{"formula": "a-Si₃N₄ slab terminated by NH₂ (4.3 nm⁻²) and NH (4.3 nm⁻²)", "case": "reaction N-H* + SiMe(NMe2)3 → N-SiMe(NMe2)2* + HNMe2 (SiMe(NMe2)3 = tris(dimethylamino)(methyl)silane), 1.16 nm² slab cell, gas phase at 10 Pa", "xc": "transition-state theory on r2SCAN+rVV10", "remark": "this method missed its lab check on sticking probabilities; its edge-sharing tetrahedra may be unusually reactive; one patch of a glass that a learned potential made; the slab has a lower form", "log10 of the net rate per site in s⁻¹ at 150 °C, ignoring competing reactions": -13.8, "log10 of the net rate per site in s⁻¹ at 250 °C, ignoring competing reactions": -11.9, "log10 of the net rate per site in s⁻¹ at 350 °C, ignoring competing reactions": -10.5, "log10 of the net rate per site in s⁻¹ at 450 °C, ignoring competing reactions": -9.6}
{"formula": "cyclic adsorbate CH₂CH₂CH₂CH₂CH on the Si termination of TiSi(210) (lattice constants a > c > b)", "xc": "optB88-vdW//rev-vdW-DF2", "remark": "the same calculation in rev-vdW-DF2 missed its lab check", "energy of formation from CH₄(g) and H₂(g) [eV]": 3.53}
{"formula": "gas-phase ion-pair dissociation e⁻ + O₃ → O₂⁺ + O⁻ + e⁻", "case": "parent molecule: ozone", "xc": "CCSD(T)//ωB97X-D3(BJ)", "remark": "not checked against measurements", "thermochemical threshold at 0 K [eV]": 11.33}
{"formula": "SiOCH, modeled as methylated amorphous SiO₂ with 2.8 Si-CH₃ and 1.4 OH per nm²", "case": "reaction O-H* + Ru(EtCp)2 → O-Ru(EtCp)* + EtCpH (Ru(EtCp)2 = bis(ethylcyclopentadienyl)ruthenium) at a full inhibitor layer of methanesulfonic acid (bound by MeSO3H + OH* → CH3SO3* + H2O; 0.7 per nm²), A = 1.45 nm² per cell", "xc": "r2SCAN+rVV10", "remark": "one patch of a glass that a learned potential made; the slab may have a lower form", "d(H–C) of the reacting pair at the TS [angstrom]": 1.35, "d(Ru–O) of the reacting pair at the TS [angstrom]": 2.14, "d(O–H) of the reacting pair at the TS [angstrom]": 1.26, "reacting ruthenium–carbon distance at the transition state, shortest of 5 [angstrom]": 2.16, "d(Ru–C)_TS, longest of 5 reacting pairs [angstrom]": 3.05}